the reaction Ti(C2H5)I3* → Ti(C2H4)I3* + H* on Al-terminated γ-TiAl(110) was studied in harmonic transition-state theory on r2SCAN+rVV10//rev-vdW-DF2 (remark: the same calculation in rev-vdW-DF2 missed its lab check on barriers; the energy of spin polarization is rev-vdW-DF2's; the slab's lower magnetic state isn't used; further bonds break past the saddle), where its log10 of the forward rate constant in s⁻¹ (200 °C) equals 4.0, its log10 of the forward rate constant in s⁻¹ (300 °C) equals 5.6, its log10 of the forward rate constant in s⁻¹ (400 °C) equals 6.7 and its log10 of the backward rate constant in s⁻¹ (300 °C, per site at unit coverages) equals 5.3.